Computed values

| formula | theory | ideal work of separation (W_sep) [J/m^2] | dipole-induced potential shift at the interface [eV] |
|---|---|---|---|
| GeO2(10-11) [P3121] covered by GeSe(100) [Pnma] | r²SCAN+rVV10 | 0.47 | -1.16 |